Calculated properties

r²SCAN+rVV10 run on Si-doped monoclinic ZrO2 (P21/c) with 6.25% of cation sites substituted, film constrained in plane to the (001) net of the polar phase, biaxially strained by -1%, own lowest-energy orientation, alloy modeled by one Zr30Si2O64 SQS (remark: not checked against measurements; the monoclinic phase is strongly distorted) finished: mean static permittivity (at fixed strain) = 19.0, static permittivity normal to the film (at fixed strain, with its long axis along the film's normal and its twofold axis in the film's plane) = 17.1, mean optical permittivity = 4.75, lowest principal static permittivity (at fixed strain) = 16.6, middle principal static permittivity (at fixed strain) = 18.3, highest principal static permittivity (at fixed strain) = 22.1
DFT-LDA run on Pca2_1 HfO2:(La,Ce) with 12.5% La and 6.25% Ce on the cation sublattice and 3.12% charge-compensating V_O on the O sublattice, fully relaxed, single Hf26La4Ce2O62 SQS (remark: the polar phase is strongly distorted) finished: mean static permittivity (at fixed strain) = 25.6, static permittivity along the long axis a (at fixed strain) = 22.8, static permittivity along b (at fixed strain) = 26.1, static permittivity along the polar axis c (at fixed strain) = 27.8
r2SCAN meta-GGA run on vacancy-compensated Tb-doped Hf0.5Zr0.5O2 (monoclinic, P21/c) with 12.5% Tb on cation sites and 3.12% vacancies on O sites, fully relaxed, single Hf14Zr14Tb4O62 SQS finished: mean static permittivity (at fixed strain) = 18.8, lowest principal static permittivity (at fixed strain) = 16.2, middle principal static permittivity (at fixed strain) = 19.3, highest principal static permittivity (at fixed strain) = 20.9
DFT-LDA run on La,F-codoped monoclinic ZrO2 (P21/c) with La on 6.25% of cation sites and F on 3.12% of anion sites, fully relaxed, single Zr30La2O62F2 SQS finished: mean static permittivity (at fixed strain) = 19.8, lowest principal static permittivity (at fixed strain) = 16.5, middle principal static permittivity (at fixed strain) = 20.3, highest principal static permittivity (at fixed strain) = 22.4
r2SCAN meta-GGA run on tetragonal (P42/nmc) ZrO2 with Y on 12.5% of the cation sites and compensating vacancies on 3.12% of the O sites, clamped to the polar phase's (001) plane at +2% biaxial strain, in its own lowest orientation, one quasi-random Zr28Y4O62 cell (remark: the same calculation in r2SCAN+rVV10 missed its lab check; the tetragonal cell is distorted, and is tetragonal only on average) finished: mean static permittivity (at fixed strain) = 30.8, static permittivity normal to the film (at fixed strain, with its fourfold axis in the film's plane) = 34.0, lowest principal static permittivity (at fixed strain) = 22.0, middle principal static permittivity (at fixed strain) = 33.9, highest principal static permittivity (at fixed strain) = 36.6
r2SCAN meta-GGA run on Ce-doped monoclinic ZrO2 (P21/c) with 6.25% of cation sites substituted, film constrained in plane to the (001) net of the polar phase, biaxially strained by 0%, own lowest-energy orientation, alloy modeled by one Zr30Ce2O64 SQS (remark: not checked against measurements) finished: mean static permittivity (at fixed strain) = 21.1, static permittivity normal to the film (at fixed strain, with its long axis along the film's normal and its twofold axis in the film's plane) = 17.7, mean optical permittivity = 5.00, lowest principal static permittivity (at fixed strain) = 17.4, middle principal static permittivity (at fixed strain) = 22.6, highest principal static permittivity (at fixed strain) = 23.3
DFT-LDA run on tetragonal (P42/nmc) Hf0.5Zr0.5O2 with uncompensated vacancies on 3.12% of the O sites, clamped to the polar phase's (111) plane at +2% biaxial strain, in its own lowest orientation, one quasi-random Hf16Zr16O62 cell (remark: the same calculation in r2SCAN+rVV10 missed its lab check; the tetragonal cell is distorted, and is tetragonal only on average) finished: mean static permittivity (at fixed strain) = 34.3, static permittivity normal to the film (at fixed strain, with its fourfold axis at about 55° to the film's normal) = 36.0, lowest principal static permittivity (at fixed strain) = 20.2, middle principal static permittivity (at fixed strain) = 37.4, highest principal static permittivity (at fixed strain) = 45.3
r²SCAN+rVV10 run on vacancy-compensated Al-doped Hf0.5Zr0.5O2 (monoclinic, P21/c) with 6.25% Al on cation sites and 1.56% vacancies on O sites, film constrained in plane to the (001) net of the polar phase, biaxially strained by +3%, own lowest-energy orientation, alloy modeled by one Hf15Zr15Al2O63 SQS (remark: not checked against measurements) finished: mean static permittivity (at fixed strain) = 18.4, static permittivity normal to the film (at fixed strain, with its long axis in the film's plane and its twofold axis in the film's plane) = 20.2, mean optical permittivity = 4.59, lowest principal static permittivity (at fixed strain) = 15.8, middle principal static permittivity (at fixed strain) = 18.8, highest principal static permittivity (at fixed strain) = 20.6
DFT (PBEsol) run on rutile TiO2 supercell (8 formula units) containing 2 interstitial H plus 1 Zn substituting for Ti, lowest-energy config. found, zero-stress cell, s.g. Cm, ideal-rutile axes a ≤ b, monodomain, const. strain, 0 K (remark: the same calculation in r2SCAN+rVV10 missed its lab check; undoped rutile TiO2 comes out much too soft) finished: mean static permittivity = 61.0, static permittivity along a = 43.4, static permittivity along b = 43.0, static permittivity along c = 96.5
DFT (PBEsol) run on Zr-doped SrTiO3 perovskite (1 Zr replacing Ti per 4 f.u.), (001) film biaxially strained by -2%, space group P4, axes apc ≤ bpc, single-domain state at 0 K, mechanically clamped (remark: the same calculation in r2SCAN+rVV10 missed its lab check; for one orientation of the dopants; the cell is polar, so this may be a frozen ferroelectric's response; omits the quantum motion that keeps real SrTiO3 non-polar) finished: mean static permittivity = 112, static permittivity normal to the film = 42.5, static permittivity along a = 147, static permittivity along b = 147, static permittivity along c = 42.5
DFT (PBEsol) run on Ce-doped t-HfO2 (P42/nmc, 12.5% Ce on cation sites), film constrained in plane to the (111) net of the polar phase, biaxially strained by +2%, own lowest-energy orientation, alloy modeled by one Hf28Ce4O64 SQS (remark: the same calculation in r2SCAN+rVV10 missed its lab check; the tetragonal cell is distorted, and is tetragonal only on average) finished: mean static permittivity (at fixed strain) = 33.3, static permittivity normal to the film (at fixed strain, with its fourfold axis at about 55° to the film's normal) = 27.1, lowest principal static permittivity (at fixed strain) = 24.5, middle principal static permittivity (at fixed strain) = 32.0, highest principal static permittivity (at fixed strain) = 43.4
DFT-LDA run on tetragonal (P42/nmc) Hf0.5Zr0.5O2 with Si on 6.25% of the cation sites, clamped to the polar phase's (111) plane at +2% biaxial strain, in its own lowest orientation, one quasi-random Hf15Zr15Si2O64 cell (remark: the same calculation in r2SCAN+rVV10 missed its lab check; the tetragonal cell is distorted, and is tetragonal only on average) finished: mean static permittivity (at fixed strain) = 28.3, static permittivity normal to the film (at fixed strain, with its fourfold axis at about 55° to the film's normal) = 24.4, lowest principal static permittivity (at fixed strain) = 21.8, middle principal static permittivity (at fixed strain) = 28.0, highest principal static permittivity (at fixed strain) = 35.1
r²SCAN+rVV10 run on t-Hf0.75Zr0.25O2 (P42/nmc), fully relaxed, single Hf24Zr8O64 SQS (remark: this method missed its lab check; functionals disagree widely) finished: mean static permittivity (at fixed strain) = 68.9, lowest principal static permittivity (at fixed strain) = 17.2, middle principal static permittivity (at fixed strain) = 93.3, highest principal static permittivity (at fixed strain) = 96.2
DFT-LDA run on Mg-substituted polar orthorhombic ZrO2 with Mg on 3.12% of cation sites and 1.56% of the O sites vacant to compensate it, fully relaxed, single Zr31MgO63 SQS finished: mean static permittivity (at fixed strain) = 24.6, static permittivity along the long axis a (at fixed strain) = 21.0, static permittivity along b (at fixed strain) = 26.2, static permittivity along the polar axis c (at fixed strain) = 26.6
DFT-LDA run on vacancy-compensated Gd-doped Hf0.5Zr0.5O2 (monoclinic, P21/c) with 6.25% Gd on cation sites and 1.56% vacancies on O sites, film constrained in plane to the (001) net of the polar phase, biaxially strained by 0%, own lowest-energy orientation, alloy modeled by one Hf15Zr15Gd2O63 SQS (remark: not checked against measurements) finished: mean static permittivity (at fixed strain) = 18.1, static permittivity normal to the film (at fixed strain, with its long axis along the film's normal and its twofold axis in the film's plane) = 15.4, mean optical permittivity = 5.08, lowest principal static permittivity (at fixed strain) = 15.1, middle principal static permittivity (at fixed strain) = 19.1, highest principal static permittivity (at fixed strain) = 20.0
DFT-LDA run on (Lu, Nb)-codoped t-Hf0.5Zr0.5O2 (P42/nmc) with dopants on 12.5% and 12.5% of cation sites, respectively, fully relaxed, single Hf12Zr12Lu4Nb4O64 SQS (remark: the same calculation in r2SCAN+rVV10 missed its lab check) finished: mean static permittivity (at fixed strain) = 37.9, lowest principal static permittivity (at fixed strain) = 23.3, middle principal static permittivity (at fixed strain) = 40.3, highest principal static permittivity (at fixed strain) = 50.0
DFT (PBEsol) run on rock-salt-structured MgO with Mg-site Be substitution (4 in 16 f.u.), one quasi-random cell, (001) film clamped to the lattice of NbN, space group P1, pseudocubic axes a ≤ b, single domain at 0 K and fixed strain (remark: the same calculation in r2SCAN+rVV10 missed its lab check; the rock-salt cell is far from its ideal form; r2SCAN+rVV10 misses the rise in permittivity seen in real (Be,Mg)O films) finished: mean static permittivity = 13.5, static permittivity normal to the film = 10.2, static permittivity along a = 12.8, static permittivity along b = 17.6, static permittivity along c = 10.2
DFT-LDA run on Be-substituted polar orthorhombic ZrO2 with Be on 3.12% of cation sites and 1.56% of the O sites vacant to compensate it, (111) layer biaxially strained by +2%, one Zr31BeO63 quasirandom cell, no configurational averaging (remark: not checked against measurements) finished: mean static permittivity (at fixed strain) = 28.4, static permittivity normal to the film (at fixed strain) = 30.5, mean optical permittivity = 5.37, static permittivity along the long axis a (at fixed strain) = 22.0, static permittivity along b (at fixed strain) = 29.1, static permittivity along the polar axis c (at fixed strain) = 34.0
DFT (PBEsol) run on monoclinic (P21/c) ZrO2 with Be on 3.12% of the cation sites and compensating vacancies on 1.56% of the O sites, stress-free, one quasi-random Zr31BeO63 cell finished: mean static permittivity (at fixed strain) = 20.2, lowest principal static permittivity (at fixed strain) = 16.7, middle principal static permittivity (at fixed strain) = 21.3, highest principal static permittivity (at fixed strain) = 22.5
r²SCAN+rVV10 with PBEsol's Born charges and ε∞ run on NaTaO3 perovskite, coherent (001) layer, biaxial misfit strain um = 0%, single Pnma domain, pseudo-cubic axes ordered a ≤ b, strain-clamped response at 0 K (remark: this method missed its lab check; the soft mode is very sensitive to the pseudopotentials) finished: mean static permittivity = 121, static permittivity normal to the film = 125, static permittivity along a = 111, static permittivity along b = 126, static permittivity along c = 125
HSE06 hybrid DFT run on (Ge, Ti)-codoped t-ZrO2 (P42/nmc) with dopants on 3.12% and 3.12% of cation sites, respectively, fully relaxed, single Zr30GeTiO64 SQS (remark: the same calculation in r2SCAN+rVV10 missed its lab check; the cell is held, and may deform if free) finished: mean static permittivity (at fixed strain) = 48.2, lowest principal static permittivity (at fixed strain) = 19.1, middle principal static permittivity (at fixed strain) = 61.0, highest principal static permittivity (at fixed strain) = 64.5
DFT-LDA run on monoclinic Hf0.5Zr0.5O2 (P21/c) alloyed with Y and P at 9.38% and 9.38% of the metal sites, respectively, fully relaxed, single Hf13Zr13Y3P3O64 SQS (remark: a more distorted form of the stress-free monoclinic phase is lower) finished: mean static permittivity (at fixed strain) = 19.1, lowest principal static permittivity (at fixed strain) = 16.3, middle principal static permittivity (at fixed strain) = 17.6, highest principal static permittivity (at fixed strain) = 23.2
DFT (PBEsol) run on vacancy-compensated Sr-doped Hf0.5Zr0.5O2 (monoclinic, P21/c) with 3.12% Sr on cation sites and 1.56% vacancies on O sites, film constrained in plane to the (001) net of the polar phase, biaxially strained by +3%, own lowest-energy orientation, alloy modeled by one Zr16Hf15SrO63 SQS (remark: not checked against measurements) finished: mean static permittivity (at fixed strain) = 20.0, static permittivity normal to the film (at fixed strain, with its long axis in the film's plane and its twofold axis in the film's plane) = 21.9, mean optical permittivity = 5.05, lowest principal static permittivity (at fixed strain) = 17.1, middle principal static permittivity (at fixed strain) = 21.0, highest principal static permittivity (at fixed strain) = 21.9
r2SCAN meta-GGA run on m-ZrO2 (P21/c), film constrained in plane to the (001) net of the polar phase, biaxially strained by +3%, in its own energetically favored orientation (remark: not checked against measurements) finished: mean static permittivity (at fixed strain) = 20.5, static permittivity normal to the film (at fixed strain, with its long axis in the film's plane and its twofold axis in the film's plane) = 22.6, mean optical permittivity = 4.84, lowest principal static permittivity (at fixed strain) = 17.3, middle principal static permittivity (at fixed strain) = 21.5, highest principal static permittivity (at fixed strain) = 22.7